Calculated properties

formula	symmetry	functional	volume [Å³ per atom]
Hf2RuZn	No. 123	OFR2	17